Computed values

FeCo3Ni3 (space group #176), neutral cobalt vacancy defect, 28-site supercell, all Δμ = 0 relative to the elemental phases
functional: GGA-PBEsol
formation energy: 2.14 eV